DFT results

Fe6Ga5 in C2/m by r2SCAN meta-GGA → mass per unit volume 7.84 g/cm³, ΔE vs. competing phases 11 meV per atom, cohesive energy (E_coh) 3.94 eV/atom, density of states at the Fermi level 0.41 per eV per atom
PdSe in No. 84 by r2SCAN+rVV10 → mass per unit volume 7.78 g/cm³, ΔE vs. competing phases -15 meV per atom, cohesive energy (E_coh) 3.95 eV/atom, density of states at the Fermi level 0.05 per eV per atom [expt.: density = 7.8 g/cm³]
FeCo4Ga in C2/m by r2SCAN meta-GGA → mass per unit volume 8.71 g/cm³, ΔE vs. competing phases 55 meV per atom, cohesive energy (E_coh) 4.52 eV/atom, density of states at the Fermi level 0.68 per eV per atom
CsTaTe₃ in No. 194 by r2SCAN+rVV10 → mass per unit volume 6.50 g/cm³, ΔE vs. competing phases 12 meV per atom, cohesive energy (E_coh) 4.07 eV/atom, density of states at the Fermi level 0.36 per eV per atom
NiSnF₆ in No. 148 by r2SCAN+U → mass per unit volume 4.68 g/cm³
Na₂Mn₃O₇ in No. 2 by r2SCAN meta-GGA → mass per unit volume 3.98 g/cm³, ΔE vs. competing phases -63 meV per atom, cohesive energy (E_coh) 4.71 eV/atom
beta-BiI by r2SCAN+rVV10 → mass per unit volume 6.89 g/cm³, ΔE vs. competing phases 12 meV per atom, cohesive energy (E_coh) 2.33 eV/atom
Li₄Ni₃Ti₃Nb₂O₁₆ in No. 8 by r2SCAN+U → mass per unit volume 4.35 g/cm³, ΔE vs. competing phases 36 meV per atom
MnZnGa in No. 194 by r2SCAN meta-GGA → mass per unit volume 7.23 g/cm³, ΔE vs. competing phases 51 meV per atom, cohesive energy (E_coh) 2.63 eV/atom, density of states at the Fermi level 0.39 per eV per atom
CdBe2Se3 in Fdd2 by r2SCAN+rVV10 → mass per unit volume 5.02 g/cm³, ΔE vs. competing phases 47 meV per atom, cohesive energy (E_coh) 3.69 eV/atom
anti-K2NiF4-type Ba₄Bi₂O by r2SCAN+rVV10 → mass per unit volume 6.33 g/cm³, ΔE vs. competing phases -56 meV per atom, cohesive energy (E_coh) 4.13 eV/atom
Mo₅Ge₃ in No. 140 by r2SCAN meta-GGA → mass per unit volume 9.64 g/cm³, ΔE vs. competing phases 47 meV per atom, cohesive energy (E_coh) 5.08 eV/atom, density of states at the Fermi level 0.53 per eV per atom
Zr₆Co₂₃ in No. 225 by r2SCAN meta-GGA → mass per unit volume 8.35 g/cm³, ΔE vs. competing phases -40 meV per atom, cohesive energy (E_coh) 5.12 eV/atom, density of states at the Fermi level 0.68 per eV per atom
HfNiGa in No. 189 by r2SCAN meta-GGA → mass per unit volume 11.26 g/cm³, ΔE vs. competing phases -65 meV per atom, cohesive energy (E_coh) 5.31 eV/atom, density of states at the Fermi level 0.25 per eV per atom
Y2GeP in Cmcm by r2SCAN meta-GGA → mass per unit volume 5.08 g/cm³, ΔE vs. competing phases 8 meV per atom, cohesive energy (E_coh) 5.29 eV/atom, density of states at the Fermi level 0.32 per eV per atom
Fe₃Co₄Si in No. 123 by r2SCAN meta-GGA → mass per unit volume 7.97 g/cm³, ΔE vs. competing phases 15 meV per atom, cohesive energy (E_coh) 5.00 eV/atom, density of states at the Fermi level 0.27 per eV per atom
Mn₃Si₂Se₆ in No. 163 by r2SCAN+rVV10 → mass per unit volume 4.76 g/cm³, ΔE vs. competing phases -2 meV per atom, cohesive energy (E_coh) 4.01 eV/atom
Ho5Ni19P12 in P-62m by r2SCAN meta-GGA → mass per unit volume 8.33 g/cm³, ΔE vs. competing phases 7 meV per atom, density of states at the Fermi level 0.57 per eV per atom
Ni₃Ir₁₃ in No. 38 by r2SCAN meta-GGA → mass per unit volume 20.27 g/cm³, ΔE vs. competing phases 80 meV per atom, cohesive energy (E_coh) 6.59 eV/atom, density of states at the Fermi level 1.09 per eV per atom
LaCoNiAs₂ in No. 129 by r2SCAN meta-GGA → mass per unit volume 8.05 g/cm³, ΔE vs. competing phases 39 meV per atom, cohesive energy (E_coh) 4.64 eV/atom, density of states at the Fermi level 0.50 per eV per atom
LaMgAg in No. 189 by r2SCAN meta-GGA → mass per unit volume 5.71 g/cm³, ΔE vs. competing phases -18 meV per atom, cohesive energy (E_coh) 3.11 eV/atom, density of states at the Fermi level 1.04 per eV per atom
Ti₂CrRh in No. 225 by r2SCAN meta-GGA → mass per unit volume 7.22 g/cm³, ΔE vs. competing phases 89 meV per atom, cohesive energy (E_coh) 4.98 eV/atom, density of states at the Fermi level 0.73 per eV per atom
CrNiP in No. 62 by r2SCAN meta-GGA → mass per unit volume 6.62 g/cm³, ΔE vs. competing phases -121 meV per atom, cohesive energy (E_coh) 4.45 eV/atom, density of states at the Fermi level 0.15 per eV per atom
K₂NiO₂ in No. 139 by r2SCAN+U → mass per unit volume 2.85 g/cm³, ΔE vs. competing phases -27 meV per atom